Calculations on Se-doped AlP (F-43m, 6.25% of P sites substituted, 1.5×10²¹ cm⁻³) (neutral dopants in a periodic supercell, undoped r2SCAN lattice parameters, without SOC) with HSE06 on r2SCAN geometries (remark: not checked against measurements) yield a folding-corrected band slope dE/dk at the Fermi surface relative to the undoped band's of 1.04, a spectral weight of the band crossing EF after unfolding of 91 %, a projection of the band onto Se atoms at the Fermi surface of 4.0 % and a percentage contribution of the replaced atom to the undoped band at the Fermi level of 2.6 %.
Calculations on Si-doped rutile GeO₂ (P42/mnm) with 6.25% of the Ge sites substituted (2.2×10²¹ cm⁻³) (neutral dopants in a periodic supercell, undoped r2SCAN lattice parameters, without SOC) with TASK on r2SCAN geometries (remark: not checked against measurements) yield a conduction band velocity normalized to the undoped band's at the level one electron per dopant would reach (corrected for the dopant array's band folding) of 0.99, a fraction of spectral weight remaining in the unfolded conduction band at the one-electron-per-dopant filling level of 97 %, a contribution of silicon orbitals to the conduction band at the hypothetical Fermi surface for one electron per dopant of 0.8 % and a site-projected conduction-band weight (replaced atom, before doping, at the level reached with one electron per dopant) of 3.5 %.
Calculations on N-doped 2H-WS₂ (P63/mmc) with 1% of S sites substituted (3.7×10²⁰ cm⁻³) (layered bulk, neutral dopants in a periodic supercell, undoped r2SCAN+rVV10 lattice parameters, without SOC) with LAK on r2SCAN+rVV10 geometries (remark: not checked against measurements; the mass is rough, as the band is strongly mixed) yield a folding-corrected band slope dE/dk at the Fermi surface relative to the undoped band's of 0.84.
Calculations on diamond:Sb (Fd-3m host, 0.781% Sb occupancy of the C sites, 1.4×10²¹ dopants per cm³) (neutral dopants in a periodic supercell, undoped r2SCAN lattice parameters, without SOC) with TASK on r2SCAN geometries (remark: not checked against measurements) yield a folding-corrected band slope dE/dk at the Fermi surface relative to the undoped band's of 0.99, a spectral weight of the band crossing EF after unfolding of 83 %, a projection of the band onto Sb atoms at the Fermi surface of 6.0 % and a percentage contribution of the replaced atom to the undoped band at the Fermi level of 0.8 %.
Calculations on Tl-substituted AlN (P63mc, Al-site dopant fraction 2.78%, dopant concentration 1.3×10²¹ cm⁻³) (neutral dopants in a periodic supercell, undoped r2SCAN lattice parameters, without SOC) with DFT (r2SCAN) (remark: not checked against measurements) yield a conduction band velocity normalized to the undoped band's at the level one electron per dopant would reach (corrected for the dopant array's band folding) of 0.94, a fraction of spectral weight remaining in the unfolded conduction band at the one-electron-per-dopant filling level of 84 %, a contribution of thallium orbitals to the conduction band at the hypothetical Fermi surface for one electron per dopant of 4.7 % and a site-projected conduction-band weight (replaced atom, before doping, at the level reached with one electron per dopant) of 1.8 %.
With TASK on r2SCAN geometries, we obtain for 4H-SiC (P63mc) with Zn on 1.56% of the Si sites (7.6×10²⁰ cm⁻³) (periodic array of neutral dopants, site beside 4 C (hexagonal), at the undoped r2SCAN lattice, site symmetry 3m, no spin-orbit coupling) (remark: not checked against measurements; another form is close in energy, and other methods may prefer it) a normalized valence-band group velocity (to the undoped band), corrected for dopant-superlattice folding, at the one-hole-per-dopant level of 0.88, a Bloch character retained by the unfolded valence band at the energy to which one hole per dopant would empty it of 62 %, a Zn site projection of the valence band at the Fermi level of one hole per dopant of 4.5 % and a pristine-crystal projected weight of the VB on the substituted atom at the level one hole per dopant would reach of 0.4 %.
With LAK on r2SCAN geometries, we obtain for germanium-doped InSb (F-43m) with a dopant concentration of 2.3×10²⁰ atoms/cm³ (1.56% of the antimony replaced) (without spin-orbit coupling, r2SCAN+rVV10 cell size and shape kept as before doping, periodically spaced neutral dopants) (remark: not checked against measurements) a folding-corrected band slope dE/dk at the Fermi surface relative to the undoped band's of 0.99, a spectral weight of the band crossing EF after unfolding of 98 %, a projection of the band onto Ge atoms at the Fermi surface of 1.7 % and a percentage contribution of the replaced atom to the undoped band at the Fermi level of 1.2 %.
With HSE06 on r2SCAN geometries, we obtain for P-substituted ZnO (P63mc, Zn-site dopant fraction 2.78%, dopant concentration 1.2×10²¹ cm⁻³) (neutral dopant array, unrelaxed cell (undoped r2SCAN lattice), site symmetry m, SOC off) (remark: not checked against measurements; another form is close in energy, and other methods may prefer it) a folding-corrected band slope dE/dk at the Fermi surface relative to the undoped band's of 0.94, a spectral weight of the band crossing EF after unfolding of 89 %, a projection of the band onto P atoms at the Fermi surface of 2.1 % and a percentage contribution of the replaced atom to the undoped band at the Fermi level of 1.3 %.
With LAK on r2SCAN geometries, we obtain for hexagonal ZnO (P63mc) in which Bi substitutes for 1.39% of the Zn (dopant concentration 5.9×10²⁰ cm⁻³) (neutral dopants in a periodic supercell, undoped r2SCAN lattice parameters, without SOC) (remark: not checked against measurements) a folding-corrected band slope dE/dk at the Fermi surface relative to the undoped band's of 0.94, a spectral weight of the band crossing EF after unfolding of 91 %, a projection of the band onto Bi atoms at the Fermi surface of 1.8 % and a percentage contribution of the replaced atom to the undoped band at the Fermi level of 0.7 %.
With DFT (r2SCAN), we obtain for Te-doped AlAs (F-43m, 6.25% of As sites substituted, 1.4×10²¹ cm⁻³) (neutral dopants in a periodic supercell, undoped r2SCAN lattice parameters, without SOC) (remark: not checked against measurements) a folding-corrected band slope dE/dk at the Fermi surface relative to the undoped band's of 1.01, a spectral weight of the band crossing EF after unfolding of 97 %, a projection of the band onto Te atoms at the Fermi surface of 4.8 % and a percentage contribution of the replaced atom to the undoped band at the Fermi level of 2.2 %.
With r2SCAN on r2SCAN+rVV10 geometries, we obtain for Re-doped 2H-WSe₂ (P63/mmc) with 2% of W sites substituted (3.2×10²⁰ cm⁻³) (3D bulk layered phase, charge-neutral ordered dopants, undoped r2SCAN+rVV10 cell, mm2 dopant site, no spin-orbit) (remark: not checked against measurements; another form is close in energy, and other methods may prefer it) a conduction band velocity normalized to the undoped band's at the level one electron per dopant would reach (corrected for the dopant array's band folding) of 0.90, a fraction of spectral weight remaining in the unfolded conduction band at the one-electron-per-dopant filling level of 68 %, a contribution of rhenium orbitals to the conduction band at the hypothetical Fermi surface for one electron per dopant of 8.3 % and a site-projected conduction-band weight (replaced atom, before doping, at the level reached with one electron per dopant) of 1.3 %.
With LAK on r2SCAN geometries, we obtain for Si-doped GaSb (F-43m, 6.25% of Ga sites substituted, 1.1×10²¹ cm⁻³) (without spin-orbit coupling, r2SCAN+rVV10 cell size and shape kept as before doping, periodically spaced neutral dopants) (remark: not checked against measurements) a folding-corrected band slope dE/dk at the Fermi surface relative to the undoped band's of 0.99, a spectral weight of the band crossing EF after unfolding of 88 %, a projection of the band onto Si atoms at the Fermi surface of 6.2 % and a percentage contribution of the replaced atom to the undoped band at the Fermi level of 2.9 %.
Calculations on Sn_Mg-doped MgZnO₂ (Pmc2_1, 3.12% of Mg sites, 6.6×10^20 cm^-3) (ordered alloy, neutral dopants in a periodic supercell, undoped r2SCAN lattice parameters, without SOC) with TASK on r2SCAN geometries (remark: not checked against measurements) yield a conduction band velocity normalized to the undoped band's at the level one electron per dopant would reach (corrected for the dopant array's band folding) of 0.90, a fraction of spectral weight remaining in the unfolded conduction band at the one-electron-per-dopant filling level of 85 %, a contribution of tin orbitals to the conduction band at the hypothetical Fermi surface for one electron per dopant of 3.3 % and a site-projected conduction-band weight (replaced atom, before doping, at the level reached with one electron per dopant) of 0.3 %.
With TASK on r2SCAN geometries, we obtain for Br-doped wurtzite CdSe (P6₃mc) with 6.25% of the Se sites replaced by Br (1.1×10²¹ cm⁻³) (without spin-orbit coupling, r2SCAN+rVV10 cell size and shape kept as before doping, periodically spaced neutral dopants) (remark: not checked against measurements) a folding-corrected band slope dE/dk at the Fermi surface relative to the undoped band's of 0.98, a spectral weight of the band crossing EF after unfolding of 94 %, a projection of the band onto Br atoms at the Fermi surface of 3.2 % and a percentage contribution of the replaced atom to the undoped band at the Fermi level of 3.0 %.
With HSE06 on r2SCAN geometries, we obtain for 4H-SiC:Tl (P63mc, 1.56% of Si sites, [Tl] = 7.6×10²⁰ cm⁻³) (charge-neutral periodic doping, hexagonal site bonded to 4 carbon atoms, cell fixed to the undoped r2SCAN lattice, dopant site symmetry 3m, no spin-orbit interaction) (remark: not checked against measurements; another form is close in energy, and other methods may prefer it) a normalized valence-band group velocity (to the undoped band), corrected for dopant-superlattice folding, at the one-hole-per-dopant level of 0.87, a Bloch character retained by the unfolded valence band at the energy to which one hole per dopant would empty it of 61 %, a Tl site projection of the valence band at the Fermi level of one hole per dopant of 4.5 % and a pristine-crystal projected weight of the VB on the substituted atom at the level one hole per dopant would reach of 0.4 %.
Calculations on InP (F-43m) with As on 6.25% of the P sites (1.2×10²¹ cm⁻³) (periodic array of neutral dopants, at the undoped r2SCAN+rVV10 lattice, no spin-orbit coupling) with DFT (r2SCAN) (remark: not checked against measurements) yield a conduction band velocity normalized to the undoped band's at the level one electron per dopant would reach (corrected for the dopant array's band folding) of 1.01, a fraction of spectral weight remaining in the unfolded conduction band at the one-electron-per-dopant filling level of 99 %, a contribution of arsenic orbitals to the conduction band at the hypothetical Fermi surface for one electron per dopant of 2.1 % and a site-projected conduction-band weight (replaced atom, before doping, at the level reached with one electron per dopant) of 2.6 %.